Computed values

formula	symmetry	case	method	remark	result
WS2 (tungsten disulfide)	P-6m2, No. 187	-	r²SCAN+rVV10	-	average electron effective mass 0.64 m_0
C15 NbCo2	-	-3.6% uniaxial strain along [111]	r²SCAN	doubtful: the average over energy may be far from the value at the Fermi level itself, and can even change the other way	electronic density of states near the Fermi level (within about 0.2 eV) 1.448 states/eV per atom
Au4MnGa	Cmmm, No. 65	-	GGA-PBEsol	-	electronic density of states near the Fermi level (within about 0.2 eV) 0.281 states/eV per atom; spin polarisation of the electronic states near the Fermi level 3.70 %; isotropic shear modulus μ (Hill approximation) 24.74 GPa; Young's modulus (Voigt–Reuss–Hill average) 70.31 GPa; largest single-site spin moment (m_max) 3.828 μB; polycrystalline Poisson's ratio ν (Hill average) 0.421
Au3TeF8	C222, No. 21	-	r²SCAN	doubtful: it includes the strain energy of another functional's geometry	E_f -1.13 eV atom⁻¹